Computed values

Crystal & Symmetry & Case & Theory & Remark & ¹⁷⁷Hf Fermi contact hyperfine interaction [MHz] & ¹⁷⁷Hf dipolar HFC A$_{dip}$ (A∥ = A$_{iso}$ + 2A_dip) [MHz] \\
\hline
monoclinic hafnium(IV) oxide & #14 & Nb-on-Hf substitution next to a La-on-Hf substitution (Nb$_\text{Hf}$–La$_\text{Hf}$), charge -1, spin 1/2, about C1 symmetry, nucleus: Hf with 7 O at 2.04 to 2.25 Å, 3.51 Å from the atom with the most spin & HSE & hardly checked against measurements for such a metal; the isotropic part lacks core polarization & 6.34 & 0.26 \\